Within LDA, CuCo2Ti3 (P4/mmm) is found to have a formation energy of -0.33 eV/atom.